CuPt-ordered InGaSb2, under uniaxial strain of +2% in the [11-20] direction by PBE (remark: doubtful: it includes the strain energy of another functional's geometry) => energy relative to the unstrained cell -1.740 meV/atom
Mo2SSe3 (No. 187), -1.5% biaxial strain parallel to (0001) by PET-MAD-S 1.6+D3(BJ) (machine-learned potential) => energy relative to the unstrained cell 5.859 meV/atom, mean in-plane stress, positive in tension -3.268 GPa
TiSSe, sheet, +1% in-plane biaxial strain by GFN1-xTB (tight binding) => energy relative to the unstrained cell 0.908 meV/atom, mean in-plane stress, positive in tension 0.466 N/m
AsTe (No. 225), under uniaxial strain of +1.6% in the [111] direction by PBEsol => energy relative to the unstrained cell 0.418 meV/atom, uniaxial stress, positive in tension 0.519 GPa
BaSrHf2O6 (No. 123), -1.6% biaxial strain parallel to (110) by PET-OMat-S+D3(BJ) (machine-learned potential) => energy relative to the unstrained cell 6.826 meV/atom, mean in-plane stress, positive in tension -6.074 GPa
Cu2InAlO4 (No. 44), -1% biaxial strain parallel to (100) by PBE => energy relative to the unstrained cell 2.727 meV/atom, mean in-plane stress, positive in tension -3.452 GPa
CdZnS2 (No. 115), under uniaxial strain of -4.5% in the [100] direction by r²SCAN => energy relative to the unstrained cell 10.97 meV/atom, uniaxial stress, positive in tension -3.459 GPa
BaSi2 (P6/mmm), +0.5% uniaxial strain along [1-100] by MACE-MPA-0 (machine-learned potential) => energy relative to the unstrained cell 0.073 meV/atom, uniaxial stress, positive in tension 0.187 GPa
K4SnS4 (No. 215), +1.5% biaxial strain in (001), no Poisson relaxation by PBE => energy relative to the unstrained cell 1.424 meV/atom, mean in-plane stress, positive in tension 0.511 GPa
half-Heusler TiPtSn (F-43m), +1.5% biaxial strain in the (001) plane by r²SCAN => energy relative to the unstrained cell 5.232 meV/atom, mean in-plane stress, positive in tension 3.067 GPa
NaNbSe2 (P63/mmc), +2.4% biaxial strain in the (0001) plane, other dimensions held by MACE-MPA-0 (machine-learned potential) => energy relative to the unstrained cell 14.44 meV/atom, mean in-plane stress, positive in tension 4.379 GPa
CaPbPt3O8 (No. 160), under uniaxial strain of +1.5% in the [11-20] direction by LDA => energy relative to the unstrained cell 1.344 meV/atom, uniaxial stress, positive in tension 2.259 GPa
CdSnP2 (cadmium tin phosphide) (No. 160), -2.4% uniaxial deformation along [1-100], cell otherwise fixed by PET-MAD-S 1.6 (machine-learned potential) => energy relative to the unstrained cell 4.585 meV/atom, uniaxial stress, positive in tension -2.362 GPa
ZrVC2 (No. 12), under uniaxial strain of -1.6% in the [100] direction by PET-OMat-S (machine-learned potential) => energy relative to the unstrained cell 3.068 meV/atom, uniaxial stress, positive in tension -5.567 GPa
Si3As4 (No. 159), -3.6% biaxial strain parallel to (0001) by PBEsol (remark: doubtful) => energy relative to the unstrained cell 18.91 meV/atom
TaWS2Se2, sheet, +0.5% biaxial strain in its plane by SevenNet-0 (machine-learned potential) => energy relative to the unstrained cell 0.623 meV/atom, mean in-plane stress, positive in tension 0.610 N/m